Computed values

When H_i near the Si3N4/GaN(1-100) interface (depth 0.0 Å in GaN from interface 2, N-bonded (1) at charge +1, Si-bonded (1) at charge -1) is calculated with HSE06 (remark: one site in one model; a metastable level; the defect moves or rebonds away from this site; the H stays a proton, with its electrons on the stack's own atoms; its depth differs with its charge; this method missed its lab check), the thermodynamic charge-state transition energy (0/-1) from the valence band top of GaN is 2.85 eV, the distance below the GaN CBM of the Fermi level at which charge states 0 and -1 have equal formation energy is 0.36 eV, the thermodynamic transition level ε(0/-1) relative to the valence band maximum of amorphous Si3N4 is 1.83 eV and the (0/-1) charge transition level below the CBM of amorphous Si3N4 is 2.61 eV.
When Ga vacancy (V_Ga) near the heterojunction of pseudomorphic Al0.5Ga0.5N with GaN(0001) (4.1 Å into Al0.5Ga0.5N off interface 1, where GaN presents its Ga face (0001) to Al0.5Ga0.5N, 4×N coordination) is calculated with TASK (remark: one site in one model; one charge is only metastable; the defect moves or rebonds away from this site; not converged with the cell's size; the same calculation in HSE06 missed its lab check), the thermodynamic charge-state transition energy (+4/+3) from the valence band top of GaN is -0.52 eV.
When an N vacancy with added H near the interface of SiO2 on the polar faces of GaN (5.9 Å into the GaN from interface 2, the N face, (000-1), of GaN against SiO2) is calculated with TASK (remark: one site in one model; a metastable level in HSE06; the same calculation in HSE06 missed its lab check), the thermodynamic charge-state transition energy (+1/0) from the valence band top of GaN is 1.55 eV.
We ran HISS on the V_GaH_3 complex near the Al2O3/GaN(0001) interface (0.8 Å deep in GaN, interface 1, Ga-face (0001) GaN/Al2O3) (remark: one site in one model; a metastable level in HSE06; the defect moves or rebonds away from this site; includes a wider rearrangement of the stack; an unsure charge correction; the same calculation in HSE06 missed its lab check) and found that its thermodynamic charge-state transition energy (+4/+3) from the valence band top of GaN is 1.49 eV.
When a gallium vacancy near the interface of Al2SiO5 with the (0001) surface of GaN (depth 6.1 Å in GaN, interface 1 = Ga-polar (0001) GaN meeting Al2SiO5, 4 N nearest neighbours) is calculated with TASK (remark: one site in one model; one charge is only metastable; the defect moves or rebonds away from this site; a broken-symmetry spin state; the same calculation in HSE06 missed its lab check), the thermodynamic charge-state transition energy (+2/+1) from the valence band top of GaN is -0.02 eV.